At the DFT-r2SCAN level, cleavage fracture on (100) planes in Pt (space group Fm-3m) (cut across the 1.97 Å interlayer gap) (remark: a lower, probably false magnetic state was set aside) shows a tensile stress across the cleavage plane when rigidly opened by 1.05 Å of 22.1 GPa, a tensile stress across the cleavage plane when rigidly opened by 1.4 Å of 14.8 GPa, a tensile stress across the cleavage plane when rigidly opened by 1.9 Å of 7.53 GPa, a tensile stress across the cleavage plane when rigidly opened by 2.6 Å of 2.63 GPa and a tensile stress across the cleavage plane when rigidly opened by 3.6 Å of 0.47 GPa.

According to r2SCAN + defect scattering theory, off-center N on the Al site in Al1 Hf1 (space group Cmcm) (remark: not checked against measurements) has an average residual resistivity per at.% over crystal directions, dilute limit of 56.0 μΩ cm per at.%, a Δρ_0,a/c in the dilute limit of 21.0 μΩ cm per at.%, a specific residual resistivity along the b axis (dilute limit) of 78.9 μΩ cm per at.% and an out-of-plane (c-axis) residual resistivity per at.%, dilute limit of 68.2 μΩ cm per at.%.

According to r2SCAN molecular dynamics, one impact of a neutral 14 eV Ar atom on (0001) graphite surface (projectile launched 60° from the normal, aimed to miss one top-layer carbon atom by 1.42 Å and another by 1.17 Å, 0 K substrate, depths taken from the highest host atom, negative above it) (remark: one trajectory, not a mean) has a ΔPE at 45.6 fs of 3.01 eV, a ΔPE at 51.2 fs of 2.78 eV, a ΔPE at 70.3 fs of 2.86 eV, a ΔPE at 89.4 fs of 2.25 eV, a ΔPE at 117.9 fs of 2.25 eV and a ΔPE at 137 fs of 2.50 eV.

At the DFT-r2SCAN level, vacant O site in amorphous In–Ga–Zn oxide (In:Ga:Zn = 2:1:2) (number of atoms: 161, sample index: 5, Fermi level: CBM, reference: ½O₂) (remark: a learned potential made the glass; not checked against measurements) shows a lowest defect formation energy over all sites, charge state 0 of 2.59 eV.

According to DFT-HSE06, Cu2Sb (space group P4/nmm) (remark: not checked against measurements) has a ballistic conductance per unit area across the (001) plane of 0.545 ×10¹⁵ S/m², a ballistic conductance per unit area across the (100) plane of 0.686 ×10¹⁵ S/m², a ballistic conductance per unit area across the (110) plane of 0.675 ×10¹⁵ S/m², a ballistic conductance per unit area across the (101) plane of 0.639 ×10¹⁵ S/m², a ballistic conductance per unit area across the (111) plane of 0.646 ×10¹⁵ S/m² and a ballistic conductance per area, mean over all planes of 0.634 ×10¹⁵ S/m².

At the r2SCAN-D4//PBE0-D3(BJ) level, the gas-phase reaction GeMe3(OSiH3) → GeMe3 + OSiH3 (remark: not checked against measurements) shows a BDE_298 of 444.1 kJ/mol.

At the ωB97M(2)//PBE0-D3(BJ) level, the gas-phase reaction Zr(NMe2)3(acac) → Zr(NMe2)3 + acac (acac: acetylacetonato) (remark: not checked against measurements) shows a BDE_298 of 511.8 kJ/mol.

According to DFT-PBEsol, wurtzite-structure Al₀.₆₇Sc₀.₃₃N containing 8.33 at.% calcium and 8.33 at.% silicon relative to total cations (stress-free, Al₂₄Sc₁₆Si₄Ca₄N₄₈ SQS supercell, one configuration) (remark: not checked against measurements) has a lattice constant a of 3.310 angstrom and a lattice parameter c of 5.016 angstrom.

At the transition-state theory on optB88-vdW//r2SCAN+rVV10 level, trimethylindium adsorbed on a full inhibitor layer of (dimethylamino)trimethylsilane (bound by SiMe3(NMe2) + H* → SiC3H9* + C2H7N; 2.8 per nm²) on amorphous SiO2 with 4.1 OH per nm² (1.45 nm² cell) (remark: not checked against measurements; one patch of a glass that a learned potential made; the slab has a lower form; with estimated vibrations) shows an activation energy for molecular desorption from the Arrhenius equation at 250 °C of 0.62 eV, a log10(k_des/s⁻¹) for molecular desorption at 150 °C of 8.9, a log10(k_des/s⁻¹) for molecular desorption at 250 °C of 10.3 and a log10(k_des/s⁻¹) for molecular desorption at 350 °C of 11.3.

At the DFT-HSE06 level, the vacancy-Cu pair (Va_{Zn}–Cu_{Zn}) in B4 ZnO (charge -1, spin 1, about Cs symmetry, nucleus: O with 1 Cu at 1.82 Å and 2 Zn at 1.94 Å, 1.82 Å from the atom with the most spin) shows a p-projected spin magnetization within the atom's PAW sphere of 0.352 electrons.

According to LDA on r2SCAN+rVV10 geometries, a free-standing (100) slab of nonpolar orthorhombic (Pbcn) HfO₂ with 6 cation layers (top and bottom surfaces each with 2 H₂O added per 30 Å², Miller indices of the 4.9 × 5.7 × 5.2 Å cell) (remark: the same calculation in r2SCAN+rVV10 missed its lab check) has an E_surf (mean of both faces, relative to the crystal and free H2O at 0 K) of -0.38 J m⁻² and an average adsorption energy E_ads per H₂O molecule, referenced to the clean slab (negative if favourable) of -2.320 eV.

At the transition-state theory on r2SCAN+rVV10 level, the reaction Sr-O + H2O → Sr-OH + H-O of one molecule with one Sr-O bond in non-crystalline SrTiO₃ (for one 2.76 Å bond chosen for a low-energy transition state, attacked Sr bonded to 7 O, leaving O bonded to 2 Ti and 2 Sr at 93°, 95° and 135° to that bond) (remark: not checked against measurements; a learned potential made the glass; other bonds change too; may be several orders of magnitude too high; the search is unsure in glasses with a metal; the attacked bond doesn't fully break; no tunnelling or back reaction) shows an intrinsic rate constant at 25 °C with the molecule in place at the bond (log10 of the value in s⁻¹) of 10.7 and a log10 of the number of reactions per bond per second at 25 °C when equilibrated with the gas at 1 bar of 10.7.

At the ωB97M-V//ωB97X-D3(BJ) level, gaseous Ge(OEt)4 (name: tetraethoxygermane) (remark: not checked against measurements; the ion is at best metastable) shows an electron affinity E(optimized neutral) − E(optimized anion) of -0.02 eV and a vertical detachment energy of the anion of 2.07 eV.

According to r2SCAN+rVV10//rev-vdW-DF2, the surface reaction SiCl₂I(a) → SiCl₂(a) + I(a) on the Si termination of hexagonal MoSi₂(10-11) (remark: not checked against measurements; the surface itself rearranges) has a reaction energy with each species adsorbed separately of -0.86 eV.

At the transition-state theory on r2SCAN+rVV10 level, the reaction Mo(NMe2)4 → C8H23MoN4* + H* (by C-H scission, on the surface's metal atoms; Mo(NMe2)4 = tetrakis(dimethylamido)molybdenum) at a full inhibitor layer of bis(dimethylamino)dimethylsilane (bound by SiMe2(NMe2)2 → SiC4H12N* + C2H6N*; 1.1 per nm²) on clean TiN(100) (in-plane cell area 1.78 nm², pressure of the gas 10 Pa) (remark: not checked against measurements; assumes that the H is carried off; its electronic state is in doubt; other bonds change too; with estimated vibrations) shows a log10(r_net / s⁻¹) per site at 150 °C, competing reactions neglected of -18.6, a log10(r_net / s⁻¹) per site at 250 °C, competing reactions neglected of -16.3 and a log10(r_net / s⁻¹) per site at 350 °C, competing reactions neglected of -14.8.

At the r2SCAN + harmonic transition-state theory level, H migration by the interstitial mechanism in TiSi (space group Pnma) (no tunneling, in the fastest direction, along [010], under 1 bar of H2, as if the solution stayed dilute and no compound formed) (remark: not checked against measurements) shows a log₁₀ of the permeability Φ (atoms m⁻¹ s⁻¹) at 100 °C of 7.0, a log₁₀ of the permeability Φ (atoms m⁻¹ s⁻¹) at 400 °C of 12.4 and a log₁₀ of the permeability Φ (atoms m⁻¹ s⁻¹) at 800 °C of 15.0.

According to DFT-r2SCAN, a substitutional Pd impurity at the Al site (Pd_{Al}) in θ-CuAl₂ (remark: not checked against measurements) has a defect relaxation volume of -2.6 Å³, a slope of the defect formation energy versus biaxial strain in the (001) plane (tensile positive) of -44 meV/% and a strain derivative of the defect formation energy under uniaxial tension along [100] of -14 meV/%.

At the DFT-r2SCAN level, an O atom (neighbours Zn at 1.90 Å (which has 3 O), Zn at 1.93 Å (4 O), Zn at 2.01 Å (4 O), In at 2.16 Å (6 O); 3.43 Å from the defect) at an O vacancy (charge +1; the missing O was bonded to 1 In and 3 Zn; nearest metals Zn at 2.0 Å, Zn at 2.2 Å, In at 2.4 Å, Zn at 2.8 Å and Zn at 3.4 Å) in amorphous In-Zn-O with In:Zn = 1:3 (remark: a learned potential made the glass; it may ionize in a larger cell; this form is never the stable one in HSE06) shows a s-orbital spin population in the atom's PAW sphere of 0.005 electrons and a p-projected spin density integrated over the atomic PAW sphere of 0.048 electrons.

According to PBEsol ΔSCF on r2SCAN+rVV10 geometries, a Cl atom (bonded to Zn, and to In of the surface) of intact adsorbed ZnCl2 on bare, unpassivated amorphous InGaZnO₄ (areal coverage of 0.86 per square nanometer) (remark: its lab check passed, but had no case like this; one small patch, and a learned potential made the glass) has a Cl 2p3/2 BE (vs. E_vac of the adsorbate-free surface, one-point calibration to experiment) of 204.53 eV.

According to DFT-r2SCAN, interstitial Ta in diamond cubic Si (space group Fd-3m) (in its lowest form at each charge) (remark: the spin is unsure) has a charge-state +1 relaxation volume, Fermi level pinned to the valence band edge of 8.8 Å³, a relaxation volume in charge state +1 with the Fermi level at the conduction band minimum of 6.0 Å³, a strain derivative of the defect formation energy, dE_f/dε, for biaxial tension in the (001) plane, q = +1, E_F at the VBM of -67 meV/% and a strain derivative of the defect formation energy under uniaxial tension along [110], charge state +1, Fermi level at the VBM of -32 meV/%.

According to transition-state theory on HSE06-D3(BJ)//r2SCAN+rVV10, the reaction O-[C4H12NSi]* + HfCl4 → O-HfCl3* + [C4H12NSi]Cl at a full inhibitor layer of bis(dimethylamino)dimethylsilane (bound by SiMe2(NMe2)2 + H* → SiC4H12N* + C2H7N; 2.0 per nm²), less one molecule per cell, on β-Si3N4(0001) with 6.0 OH and 6.0 NH per nm² (1.50 nm² cell, gas at 10 Pa) (remark: not checked against measurements; the slab has a lower form; with estimated vibrations) has a decadic logarithm of the rate coefficient in s⁻¹ for reaction out of the adsorbed state at 250 °C of -23.5.

According to optB88-vdW//rev-vdW-DF2, RhCl(CO)₂(ads) → Rh(CO)₂(ads) + Cl(ads) on Rh(111) at a CO precoverage of 7.9 nm⁻² (in-plane cell area 1.01 nm²) (remark: the same calculation in rev-vdW-DF2 missed its lab check on clean surfaces' barriers; the barrier may be too high, as the path starts above the reactants' lowest state; the layer rearranges into a higher form than its reference, and a lower one may exist) has a change in transition-state energy from the clean surface, with both energies relative to the gas of 1.31 eV.

According to PBEsol on HSE06 geometries, a vacant In site (Va_{In}) in cubic InP (space group F-43m) (charge -1, spin 1, about C2v symmetry, nucleus: In with 4 P at 2.53 to 2.59 Å, 4.86 Å from the atom with the most spin, mean of 4 alike) (remark: a lower, rearranged state exists; the ground state is unsure) has a N↑ − N↓ in the atom's Voronoi cell of 0.009 electrons.

According to r2SCAN+rVV10, interstitial W (Wᵢ) in sphalerite ZnTe has a minimum W–Zn interatomic distance in charge state +3 of 2.83 angstrom, a minimum W–Zn interatomic distance in charge state +2 of 2.68 angstrom, a minimum W–Zn interatomic distance in charge state +1 of 2.64 angstrom and a minimum W–Zn interatomic distance in charge state 0 of 2.65 angstrom.

According to harmonic transition-state theory on optB88-vdW//rev-vdW-DF2, the reaction TaH2(Cp)* → TaH(Cp)* + H* on N-terminated ε-TaN(10-11) (remark: the same calculation in rev-vdW-DF2 missed its lab check on barriers; the barrier may be too low, as DFT didn't follow the whole path) has a log10 of the forward rate constant in s⁻¹ at 200 °C of 7.0, a log10 of the forward rate constant in s⁻¹ at 300 °C of 8.2, a log10 of the forward rate constant in s⁻¹ at 400 °C of 9.0 and a base-10 logarithm of the per-site reverse rate constant in s⁻¹ at 300 °C and unit coverages of 7.6.

At the r2SCAN+rVV10 on rescaled rev-vdW-DF2 geometries level, one Ga-for-Al substitution 5.4 Å deep in Al₃Ti(110) with Al termination (remark: the same calculation in rev-vdW-DF2 missed its lab check on pure metals) shows a Ga-on-Al defect formation energy E_f (chemical potentials: gas-phase GaH₃ − 3/2 H₂ for Ga, elemental solid for Al) of -1.54 eV.

At the r2SCAN on r2SCAN+rVV10 geometries level, a free-standing (0001) film of 8 cation layers cut from α (corundum, R-3c) Al2O3 (indexed on a 4.8 × 4.8 × 13.0 Å cell, with 1 HCl taken up on each face per 20 Å² cell) (remark: not checked against measurements; sensitive to the arrangement of H) shows a magnitude of the vacuum potential step across the slab of 0.00 eV.

According to LAK + defect scattering theory, off-center O on the Al site in Al3 Ru2 (space group I4/mmm) (Al 4e site) (remark: not checked against measurements) has an average residual resistivity per at.% over crystal directions, dilute limit of 55.3 μΩ cm per at.%.

According to DFT-PBEsol, tetragonal P42/nmc HfO₂ with N occupying 6.25% of anion sites and compensating V_O on 3.12% of O sites (no applied stress or strain, modeled with a Hf₃₂O₅₈N₄ cell) (remark: not checked against measurements; the tetragonal cell is distorted, and is tetragonal only on average) has a minimum pseudocubic lattice parameter of 5.058 angstrom, a median of the three pseudocubic lattice parameters of 5.078 angstrom and a largest of the three pseudocubic cell lengths of 5.123 angstrom.

According to HSE06 (partly with r2SCAN force constants) + T-matrix and Boltzmann transport, S on N's site in BN (space group F-43m) (charge +1, no free-carrier scattering) (remark: the same calculation in r2SCAN missed its lab check on dopants that give free carriers; the defect's scattering is probably a little low) has a number density of defects degrading the 300 K lattice thermal conductivity by 10% of 1.1e+19 cm^-3 and a number density of defects degrading the 300 K lattice thermal conductivity by 50% of 2.2e+20 cm^-3.

According to RPBE on r2SCAN geometries, substitutional Mo on the W site at the maximum of the generalized stacking fault energy (GSFE) curve for 1/2[11-1] slip on the (112) plane in W (space group Im-3m) (remark: not checked against measurements) has a segregation energy at the site closest to the fault plane (negative = bound) of -0.066 eV.

According to HSE06 on r2SCAN geometries, an O atom (neighbours In at 2.05 Å (which has 5 O), In at 2.07 Å (5 O), In at 2.14 Å (4 O); 2.44 Å from the defect) at an O vacancy (charge 0; the missing O was bonded to 4 In; nearest metals In at 1.6 Å, In at 2.0 Å, In at 2.2 Å, In at 2.6 Å and Ga at 3.7 Å) in amorphous mixed oxide of indium, gallium and zinc in the atomic proportions 4:1:1 (remark: such values missed their lab check; a learned potential made the glass; it may ionize in a larger cell) has a ¹⁷O quadrupole coupling C_Q (eQV_zz/h) of 5.14 MHz and a quadrupolar asymmetry parameter η_Q of 0.39.